Computed values

mBJ run on gamma-Si3N4 (Fd-3m) finished: theoretical smallest direct gap = 4.801 eV [measured: band gap 5.05 eV (γ, spinel, direct)]
PET-OMat-S (machine-learned potential) run on trigonal Pb2GeSn (P3m1) finished: lowest optical phonon at the zone centre (negative if imaginary) = 24.89 cm⁻¹
LDA run on NaPO3 (R-3c) (remark: doubtful) finished: theoretical smallest direct gap = 1.919 eV
PET-OMat-S (machine-learned potential) run on Li2HgPb (P63/mmc) finished: volume = 24.7 Å³ per atom
LDA run on tetragonal HfWO5 (I4mm) (remark: doubtful) finished: formation energy = -2.86 eV per atom
PBE+D3 run on Li3Pb (Fm-3m) finished: bulk modulus = 28 GPa
PET-OMat-S (machine-learned potential) run on rhombohedral MgCdGe2O4 (R3m) (remark: without LO-TO splitting) finished: highest zone-center phonon frequency = 525 cm⁻¹
PET-OMat-S (machine-learned potential) run on monoclinic HfTaNbN3 (P2_1/m), under uniaxial strain of -0.8% in the [100] direction finished: volume = 11.2 Å³ per atom
r2SCAN run on hexagonal BeSc2P2Se (P-6m2) (remark: doubtful: the cell is unstable against strain in DFT) finished: elastic constant C11 = 97.82 GPa, elastic constant C12 = 41.87 GPa, elastic constant C13 = 47.06 GPa, elastic constant C33 = 173.9 GPa, elastic constant C44 = -21.52 GPa
LDA run on rhombohedral IrCu3 (R-3m), lattice fixed to that of IrCo3 finished: density of states within about 0.2 eV of the Fermi level = 0.548 states/eV per atom, mean Fermi velocity = 4.957 10⁵ m/s
PBEsol run on orthorhombic MnS (manganese(II) sulfide) (Cmc2_1), under uniaxial strain of -1.5% in the [100] direction finished: longest distance from S to its first shell of neighbours = 2.329 Å, mean transverse strain = 0.525 %
WC run on tetragonal Zr2Ir (I4/mcm), -0.5% biaxial strain parallel to (001) finished: density of states within about 0.2 eV of the Fermi level = 1.074 states/eV per atom